formula  space group  theory  remark  result
Pd$_{5}$ZnSe  P4/mmm, No. 123  r2SCAN with spin–orbit coupling  The undoped crystal's own electrons and holes change the coefficient by 10 μV/K or more up to 10²¹ per cm³ at 300 K, up to 10²¹ at 600 K and up to 10²¹ at 900 K, and the second set's often at heavier doping and lower temperature too. Those values hang on the overlap, and on giving electrons and holes the same relaxation time. r2SCAN can close a real gap. HSE06 gives these bands no gap  undoped Seebeck coefficient (a, 300 K) 12 μV/K; undoped Seebeck coefficient (a, 600 K) 22 μV/K; undoped Seebeck coefficient (a, 900 K) 29 μV/K; undoped Seebeck coefficient (c, 300 K) 16 μV/K; undoped Seebeck coefficient (c, 600 K) 33 μV/K; undoped Seebeck coefficient (c, 900 K) 44 μV/K
Ce$_{2}$Br$_{5}$  P2$_{1}$/m, No. 11  r2SCAN+U  -  net magnetic moment 0.43 μB/atom